[HSE] amorphous Ti₀.₃₃₃₃O₀.₆₆₆₇, Tl dopant on a Ti site (Tl(Ti)), average over sites (remark: this method missed its lab check; a learned potential made the glass): vertical level above valence band (charge -3 to -2) = 1.21 eV, vertical level below conduction band (charge -3 to -2) = 3.04 eV
[HSE] amorphous Si₀.₄N₀.₄O₀.₂, Hf dopant on a Si site (Hf(Si)), average over sites (remark: this method missed its lab check in oxides; a learned potential made the glass): vertical level above valence band (charge -1 to 0) = 2.51 eV, vertical level below conduction band (charge -1 to 0) = 2.07 eV
[HSE] amorphous Zr₀.₁₈₁₈Al₀.₁₈₁₈O₀.₆₃₆₄, W dopant on a Zr site (W(Zr)), average over sites (remark: this method missed its lab check; a learned potential made the glass; only 3 of 6 sites gave a value; often inside a band): vertical level above valence band (charge 0 to -1) = 5.54 eV, vertical level below conduction band (charge 0 to -1) = -0.19 eV
[HSE] amorphous Ga₀.₄O₀.₆, Al dopant on a Ga site (Al(Ga)), average over sites (remark: this method missed its lab check; a learned potential made the glass; only 3 of 6 sites gave a value): vertical level above valence band (charge +1 to 0) = 2.09 eV, vertical level below conduction band (charge +1 to 0) = 1.70 eV
[HSE] amorphous Ta2O5, In on Ta's site, mean over sites (remark: this method missed its lab check; a learned potential made the glass): vertical level above valence band (charge -1 to -2) = 3.32 eV, vertical level below conduction band (charge -1 to -2) = 1.57 eV, vertical level above valence band (charge -3 to -2) = 2.93 eV, vertical level below conduction band (charge -3 to -2) = 1.97 eV, vertical level above valence band (charge -4 to -3) = 2.68 eV, vertical level below conduction band (charge -4 to -3) = 2.21 eV
[HSE] amorphous Si₀.₃₆₃₆N₀.₁₈₁₈O₀.₄₅₄₅, Co dopant on a Si site (Co(Si)), average over sites (remark: this method missed its lab check in oxides; a learned potential made the glass; HSE06 spreads holes too much in silica; only 2 of 6 sites gave a value): vertical level above valence band (charge +1 to 0) = 1.35 eV, vertical level below conduction band (charge +1 to 0) = 4.30 eV
[HSE] amorphous Hf₀.₃₃₃₃O₀.₆₆₆₇, Si dopant on a Hf site (Si(Hf)), average over sites (remark: this method missed its lab check; a learned potential made the glass): vertical level above valence band (charge +1 to 0) = 2.72 eV, vertical level below conduction band (charge +1 to 0) = 2.83 eV, vertical level above valence band (charge -2 to -1) = 2.30 eV, vertical level below conduction band (charge -2 to -1) = 3.33 eV
[HSE] amorphous In₀.₄O₀.₆, Ge dopant on an In site (Ge(In)), average over sites (remark: this method missed its lab check; a learned potential made the glass; only 2 of 6 sites gave a value): vertical level above valence band (charge -1 to 0) = 1.11 eV, vertical level below conduction band (charge -1 to 0) = 0.94 eV
[HSE] amorphous Hf₀.₁₆₆₇Si₀.₁₆₆₇O₀.₆₆₆₇, H interstitial (Hᵢ), average over sites (remark: this method missed its lab check; a learned potential made the glass; only 2 of 12 sites gave a value): vertical level above valence band (charge 0 to -1) = 5.34 eV, vertical level below conduction band (charge 0 to -1) = 0.59 eV
[HSE] amorphous Zr₀.₃₃₃₃O₀.₆₆₆₇, Ta dopant on a Zr site (Ta(Zr)), average over sites (remark: this method missed its lab check; a learned potential made the glass): vertical level above valence band (charge +1 to 0) = 5.14 eV, vertical level below conduction band (charge +1 to 0) = 0.09 eV, vertical level above valence band (charge 0 to +1) = 3.41 eV, vertical level below conduction band (charge 0 to +1) = 1.80 eV, vertical level above valence band (charge -1 to 0) = 3.67 eV, vertical level below conduction band (charge -1 to 0) = 1.59 eV
[HSE] amorphous Al₀.₄O₀.₆, Sc dopant on an Al site (Sc(Al)), average over sites (remark: this method missed its lab check; a learned potential made the glass; only 2 of 6 sites gave a value): vertical level above valence band (charge +1 to 0) = 2.29 eV, vertical level below conduction band (charge +1 to 0) = 3.33 eV
[HSE] amorphous La2O3, interstitial Cl, mean over sites (remark: this method missed its lab check; a learned potential made the glass): vertical level above valence band (charge 0 to -1) = 2.65 eV, vertical level below conduction band (charge 0 to -1) = 2.10 eV